r²SCAN-D4//ωB97X-D3(BJ) predicts that the gas-phase dissociation Hf(GeH3)(NMe2)3 → Hf(NMe2)3 + GeH3 (remark: not checked against measurements) has a bond dissociation energy (BDE) at 0 K of 3.03 eV.
r²SCAN-D4//ωB97X-D3(BJ) gives the gas-phase dissociation Ti(SiMe3)(OMe)3 → Ti(SiMe3)(OMe)2 + OCH3 (remark: not checked against measurements) a bond dissociation energy (BDE) at 0 K of 4.53 eV.
PBE0-D3(BJ)//ωB97X-D3(BJ) gives the gas-phase dissociation SbH(tBu)2 → SbH(tBu) + tBu (remark: not checked against measurements) a bond dissociation energy (BDE) at 0 K of 1.90 eV.
r²SCAN-D4//ωB97X-D3(BJ) gives the gas-phase dissociation Mg(OH)(Me-amd) → Mg(Me-amd) + OH (Me-amd: N,N'-dimethylacetamidinato) (remark: not checked against measurements) a bond dissociation energy (BDE) at 0 K of 4.71 eV.
CCSD(T)//ωB97X-D3(BJ) predicts that the gas-phase dissociation ZnH(OSiMe3) → Zn(OSiMe3) + H (remark: not checked against measurements) has a bond dissociation energy (BDE) at 0 K of 3.50 eV.
ωB97M-V//ωB97X-D3(BJ) gives the gas-phase dissociation ScCl2(NEt2) → ScCl2 + NEt2 (remark: not checked against measurements; unsure, as CCSD(T) disagrees) a bond dissociation energy (BDE) at 0 K of 3.81 eV.
CCSD(T)//ωB97X-D3(BJ) predicts that the gas-phase dissociation SnHEt3 → SnEt3 + H (remark: not checked against measurements) has a bond dissociation energy (BDE) at 0 K of 3.23 eV.
B2GP-PLYP-D3(BJ)//ωB97X-D3(BJ) predicts that the gas-phase dissociation CoH(iPr-amd) → CoH + iPr-amd (iPr-amd: N,N'-diisopropylacetamidinato) (remark: not checked against measurements; the double hybrid and the other functionals disagree; spin-contaminated; an electronic state is unsure) has a bond dissociation energy (BDE) at 0 K of 4.24 eV.
PBE0-D3(BJ)//ωB97X-D3(BJ) predicts that the gas-phase dissociation Co(CO)2(NO)(NMe3) → Co(CO)(NO)(NMe3) + CO (remark: not checked against measurements) has a bond dissociation energy (BDE) at 0 K of 1.30 eV.
r²SCAN-D4//ωB97X-D3(BJ) gives the gas-phase dissociation MgCl(NEtMe) → MgCl + NEtMe (remark: not checked against measurements) a bond dissociation energy (BDE) at 0 K of 2.67 eV.
ωB97M-V//ωB97X-D3(BJ) predicts that the gas-phase dissociation P(NEtMe)2(OH) → P(NEtMe)(OH) + NEtMe (remark: not checked against measurements) has a bond dissociation energy (BDE) at 0 K of 3.07 eV.
B2GP-PLYP-D3(BJ)//ωB97X-D3(BJ) predicts that the gas-phase dissociation NbPhF4 → NbF4 + Ph (remark: not checked against measurements) has a bond dissociation energy (BDE) at 0 K of 2.98 eV.
ωB97M-V//ωB97X-D3(BJ) predicts that the gas-phase dissociation RhCp(NCMe) → Rh(NCMe) + Cp (NCMe: acetonitrile) (remark: not checked against measurements) has a bond dissociation energy (BDE) at 0 K of 3.35 eV.
CCSD(T)//ωB97X-D3(BJ) gives the gas-phase dissociation GaMe3(NCMe) → GaMe3 + MeCN (NCMe: acetonitrile) (remark: not checked against measurements) a bond dissociation energy (BDE) at 0 K of 0.46 eV.
r²SCAN-D4//ωB97X-D3(BJ) predicts that the gas-phase dissociation NiCl2(tmeda) → NiCl2 + tmeda (tmeda: tetramethylethylenediamine) (remark: not checked against measurements) has a bond dissociation energy (BDE) at 0 K of 2.32 eV.
PBE0-D3(BJ)//ωB97X-D3(BJ) predicts that the gas-phase dissociation V(NtBu)F3 → V(NtBu)F2 + F (remark: not checked against measurements; the double hybrid and the other functionals disagree) has a bond dissociation energy (BDE) at 0 K of 4.93 eV.